When Al3PdTi2 [No. 166] is calculated with vdW-DF-cx, the volume is 15.6 Å³/atom. We ran DFT-r2SCAN on wurtsalt ZrZnN2 [No. 156] (-1.5% biaxial strain in the (0001) plane) and found that its volume is 12.0 Å³/atom. When Cr3N [No. 182] is calculated with r²SCAN+rVV10, the volume is 9.9 Å³/atom. We ran HSE06+D3(BJ) on H2InI2Br3 [No. 1] and found that its volume is 30.7 Å³/atom.